Calculated properties

Crystal, Space group, System, Functional, Remark, Result
AlPd4La, Cmmm, "Sc_La defect, 1 out of 6", r2SCAN+SOC, -, DOS within ~0.4 eV of E_F 0.361 states/eV per atom
GaPd2Sr2, Fdd2, -, PET-OMAD-S (machine-learned potential), without LO-TO splitting, highest optical phonon frequency at Γ 219 1/cm
(110) PtMoVTi surface, F-43m, 4.3 Å thick, GGA-PBEsol, -, computed energy gap 0.0 eV
IrRh3, Pm-3m, "(111) surface, 6.6 Å film", r2SCAN+SOC, -, DOS within ~0.2 eV of E_F 1.567 states/eV per atom
PtSeTe, P-3m1, "neutral Te_Pt defect (next to 3 Se and 3 Te), 36 atoms/cell", r2SCAN+D3(BJ), -, DOS within ~0.4 eV of E_F 0.329 states/eV per atom
LaPdZnGe2, I-4m2, "(100) surface, 8.4 Å film", GGA-PBEsol, -, work function φ 3.9 eV
Ca2LaCu, P4mm, "Ag substituting for Cu, 1 in 8", BEEF-vdW, -, DOS within ~0.4 eV of E_F 1.200 states/eV per atom
CrSnO4, I-4m2, "(100) surface, 3.8 Å film", HSE, -, net spin moment 0.3 μB per atom